Calculated properties

At the r²SCAN level, TaCu<sub>5</sub> (space group Cmmm) shows a lowest zone-centre optic mode frequency (negative when imaginary) of 98.25 cm⁻¹.

At the PBEsol level, SrCaTi<sub>2</sub>N<sub>4</sub> (space group P4mm) shows a lowest zone-centre optic mode frequency (negative when imaginary) of 108.6 cm⁻¹.